When the Σ57 (445)[1-10] symmetric tilt grain boundary in CsCl-type NiAl is calculated with RPBE (remark: not checked against measurements), the γ_GB is 0.900 J/m². We ran rev-vdW-DF2 on diffusion of the Al vacancy along the coincidence interface of Al3Sc(111) with two sheets of graphene (commensurate 3:16 surface cells, θ = 30°, ε(graphene) = 1.8%, 1.8%) (remark: the same calculation in r2SCAN missed its lab check; an idealized interface) and found that its segregation energy of the defect from the Al₃Sc lattice interior (negative = trapped at the boundary) is -0.14 eV. We ran r2SCAN-D4//ωB97X-D3(BJ) on the gas-phase ion-pair formation e⁻ + PhEt → Ph⁻ + C2H5⁺ + e⁻ (parent molecule: ethylbenzene) (remark: not checked against measurements) and found that its minimum energy thermochemically required for the reaction at 0 K is 11.35 eV. We ran rev-vdW-DF2 on SiCl₂I₂/C54-TiSi₂(131) (Si/Ti-terminated, axis convention a < b < c) (remark: an adsorbate has partly split; some starts fell apart, so it may be short-lived) and found that its ΔZPE of adsorption is -0.02 eV, its Bader charge on the adsorbate (net) is -1.02 e, its adsorption-induced work function change at a coverage of one adsorbate per 1.11 nm² is 0.47 eV and its highest harmonic vibrational frequency of the adsorbate is 448 cm-1. When the reaction MoCl5 → MoCl4* + Cl* at a full inhibitor layer of bis(dimethylamino)dimethylsilane (bound by SiMe2(NMe2)2 + H* → SiC4H12N* + C2H7N; 1.7 per nm²) on a-HfO₂ with an OH site density of 6.7 sites/nm² (in-plane cell area 1.19 nm², pressure of the gas 10 Pa) is calculated with transition-state theory on optB88-vdW//r2SCAN+rVV10 (remark: not checked against measurements; a higher saddle may lie on the way; an unconfirmed saddle; one patch of a glass that a learned potential made; with estimated vibrations), the Arrhenius E_a of the reaction from the adsorbed state at 400 °C is 0.42 eV, the log10 of the rate constant from the adsorbed state in s⁻¹ at 400 °C is 8.1 and the log10 of the forward turnover frequency in s⁻¹ at 400 °C, neglecting the reverse reaction is 1.3. We ran r2SCAN-D4/SMD//B3LYP-D4 with no outer waters on the aqueous conversion of [Y(OH)4(H2O)2]⁻ (distorted octahedral, singlet) to [Y(OH)4]⁻ (tetrahedral, singlet) (atom balance closed with H2O(liq)) (remark: not checked against measurements) and found that its standard Gibbs free energy change at 25 °C is -0.6 kJ mol⁻¹. We ran r2SCAN ΔSCF on r2SCAN+rVV10 geometries on a surface N atom (bonded to 3 Al, and to Al of the adsorbate; 1.7 Å below the adsorbate-free surface's top heavy atom) beside the adsorbed product of the step N-AlMeCl* + NH3 → N-AlCl(NH2)* + CH4 (earlier: AlMe2Cl monomer binds at N-H and loses Me as CH4) on AlN(10-10), with one NH2 on each top Al and one H on each top N (coverage 1.08 per nm²) (remark: its lab check passed, but had no case like this; the product may have lower forms) and found that its N 1s binding energy (referenced to the vacuum level of the adsorbate-free surface, calibrated to one measured line) is 401.10 eV, its N 1s BE shift from the substrate signal is 0.23 eV, its initial-state term of ΔE_B(N 1s) relative to the substrate line is 0.11 eV and its N 1s core-level shift from the substrate line (final-state part only) is 0.12 eV. When B-site Fe in c-boron nitride is calculated with HSE06, the shortest Fe–N separation, defect charge +1 is 1.72 Å, the magnitude of the Fe displacement from its lattice site for defect charge +1 is 0.01 Å, the shortest Fe–N separation, defect charge 0 is 1.80 Å, the magnitude of the Fe displacement from its lattice site for defect charge 0 is 0.00 Å, the shortest Fe–N separation, defect charge -1 is 1.82 Å and the magnitude of the Fe displacement from its lattice site for defect charge -1 is 0.00 Å. When Si₂H₆* → 2 SiH₃* on (CH₃)₃CN-precovered Mo(110) (2.9 (CH₃)₃CN/nm²) (simulation cell of 1.75 nm² in the surface plane) is calculated with r2SCAN+rVV10//rev-vdW-DF2 (remark: the same calculation in rev-vdW-DF2 missed its lab check on clean surfaces' barriers; an adsorbed state may be short-lived; the path may rise further; only an estimate, as no saddle converged), the E_a of the reverse step, with the products adsorbed apart as the reference is 4.52 eV. When rock salt zirconium(III) nitride is calculated with RPBE, the lattice parameter along the a axis is 4.619 Å. Experiment gives it a = 4.567 Å (NaCl type). We ran r2SCAN-D4//ωB97X-D3(BJ) on the gas-phase dissociative electron attachment e⁻ + InMe(vinyl) → In(vinyl) + CH3⁻ (remark: not checked against measurements) and found that its minimum energy thermochemically required for the reaction at 0 K is 1.17 eV. We ran PBE0-D3(BJ)//ωB97X-D3(BJ) on the gas-phase ion-pair formation e⁻ + CH2FI → CH2F⁺ + I⁻ + e⁻ (remark: not checked against measurements) and found that its minimum energy thermochemically required for the reaction at 0 K is 8.44 eV. We ran ωB97M-V/SMD//B3LYP-D4 with no outer waters on the aqueous [GeF(OH)₅]²⁻ ion (octahedral, spin multiplicity 1) and found that its HOMO level is -9.921 eV, its E_LUMO (possibly a diffuse state) is 0.846 eV, its Gibbs energy of solvation in a continuum solvent is -949.1 kJ mol⁻¹ and its μ about the COM is 5.95 D. We ran HSE06 on r2SCAN geometries on a Ga atom (bonded to 4 O; 3.61 Å from the defect) at interstitial H (charge -1; as H on metal; nearest metals In at 1.8 Å, In at 1.9 Å, Ga at 2.8 Å, In at 3.4 Å and Ga at 3.5 Å) in In-Ga-Zn oxide (amorphous, 2:1:1 metal atomic ratio) (remark: such values missed their lab check; a learned potential made the glass; usually not the lowest form at this charge) and found that its ⁷¹Ga quadrupole coupling C_Q (eQV_zz/h) is 22.2 MHz. When tricarbonyl(1,3-cyclohexadiene)ruthenium adsorbed on a full inhibitor layer of (dimethylamino)trimethylsilane (bound by SiMe3(NMe2) → SiC5H14N* + ½ H2; 1.9 per nm²) on Ru(0001) (clean surface) (lateral cell area: 1.57 nm²) is calculated with optB88-vdW//r2SCAN+rVV10 (remark: not checked against measurements; it binds more strongly between the inhibitors), the adsorption energy of the intact molecule, negative when bound is -0.61 eV. When an extra Ru atom in amorphous Ta40W35Si25 (relaxed from the largest voids, mean over sites) is calculated with PBEsol on r2SCAN geometries (remark: not checked against measurements; a learned potential made the glass; the glass settled further at some sites), the formation energy with μ_Ru = E(bulk Ru) is -0.02 eV. When a Na interstitial defect in zinc blende indium monophosphide (in the lowest-energy configuration along its migration path) is calculated with r²SCAN (remark: this method missed its lab check), the one third of the trace of the isotropic elastic dipole tensor, Tr(P)/3, in the +1 charge state with the Fermi energy at the valence-band edge (positive if the defect expands the lattice) is 7.2 eV. We ran r2SCAN+rVV10 on Ce-alloyed polar Pca2₁ HfO₂ with Ce on 6.25% of cation sites (ε = -2% (biaxial), (001) film, Hf₃₀Ce₂O₆₄ SQS supercell, uniform P reversal, spacer and polar layers trading places) and found that its V/N_cation at the transition state is 32.70 Å³ and its theoretical band gap (at the transition state) is 2.7 eV. When one triplet O2 molecule in a-SiO₂ (normal density, bond-switching model) is calculated with r2SCAN+rVV10 (remark: this method missed its lab check on average over such films; the glass is a bond-switching model; the search can miss sites where the gas takes an electron or reacts; in some cells a structure isn't fully relaxed), the median percolation barrier for diffusion through 5 glass cells, each measured from its deepest site is 0.72 eV and the zero-point-corrected migration barrier (maximum along the most favorable pathway through the glass, referenced to the deepest site, median of 5 simulation cells) is 0.74 eV. We ran RPBE//r2SCAN+rVV10 on the reaction HCl(g) → HCl(surface, split or whole) on rearranged NH₂/NH-terminated amorphous Si₃N₄ after adsorption of 5.2 HCl/nm² (lateral cell area of 1.16 nm²) (remark: not checked against measurements; a rebuilt layer, which a real surface needn't reach; its edge-sharing tetrahedra may be unusually reactive; one patch of a glass that a learned potential made) and found that its mean energy change of the reaction on going from zero to this coverage is -1.04 eV and its mean reaction energy between 3.4 nm⁻² and this coverage is -0.80 eV. We ran LDA on wurtzite Al0.67Sc0.33N with Ca on 4.17% of the cation sites and O on 4.17% of the anion sites (stress-free, one quasi-random Al30Sc16Ca2N46O2 cell) and found that its basal-plane static dielectric constant at fixed strain is 9.95 and its low-frequency dielectric constant for E ∥ c, clamped cell is 15.47. We ran harmonic transition-state theory on RPBE//rev-vdW-DF2 on the dissociation of adsorbed CH₃C(O)CHCHCHCH into adsorbed CH₂C(O)CHCHCHCH and H on Rh(111) and found that its 200 °C forward rate constant, log10(k/s⁻¹) is 7.8, its 300 °C forward rate constant, log10(k/s⁻¹) is 8.6, its 400 °C forward rate constant, log10(k/s⁻¹) is 9.3 and its log10 of the reverse rate constant in s⁻¹ at 300 °C, per site at unit coverages is 6.8. When an O atom (bonded to 1 In and 2 Zn; to 1 In and 3 Zn without the defect; 1.88 Å from the defect) at interstitial H (charge +1; as a hydroxyl; nearest metals Zn at 2.4 Å, Zn at 2.5 Å, Zn at 2.6 Å, In at 2.7 Å and Zn at 2.9 Å) in glassy InGaZnO₄ is calculated with r²SCAN (remark: such values missed their lab check; a learned potential made the glass; includes a lasting rearrangement of the glass), the C_Q(¹⁷O) is 2.87 MHz and the electric-field-gradient (EFG) asymmetry η is 0.32. We ran r2SCAN-D4//ωB97X-D3(BJ) on the gas-phase dissociative ionization e⁻ + GaHF2 → GaF2 + H⁺ + 2 e⁻ (remark: not checked against measurements) and found that its minimum energy thermochemically required for the reaction at 0 K is 16.88 eV.